Simulation summary

[r2SCAN + dilute-defect thermodynamics] Hf2Si [I4/mcm, No. 140], 0.2 atomic percent excess hafnium (remark: this method missed its lab check on diffusion in compounds): E_a,eff for V_Hf-mediated diffusion along [001] at 300 °C (formation + migration) = 7.13 eV, E_a,eff for V_Si-mediated diffusion along [001] at 300 °C (formation + migration) = 2.08 eV, Q_eff ∥ c (300 °C, Hf antisite-vacancy pair, formation + migration) = 2.57 eV, Q_eff ∥ c (300 °C, Si antisite-vacancy pair, formation + migration) = 12.52 eV, Q_eff for c-axis diffusion via divacancies at 300 °C, E_f + E_m = 5.98 eV, effective activation energy of Si interstitial diffusion along the c axis at 300 °C (formation + migration) = 7.46 eV
[r2SCAN + dilute-defect thermodynamics] HfSi [Pnma, No. 62], 0.2 atomic percent excess silicon (remark: this method missed its lab check on diffusion in compounds; a lower path may exist): E_a,eff for V_Hf-mediated diffusion along [001] at 300 °C (formation + migration) = 4.62 eV, Q_eff ∥ c (300 °C, Si antisite-vacancy pair, formation + migration) = 3.34 eV, Q_eff for c-axis diffusion via divacancies at 300 °C, E_f + E_m = 6.10 eV, effective activation energy of Hf interstitial diffusion along the c axis at 300 °C (formation + migration) = 11.52 eV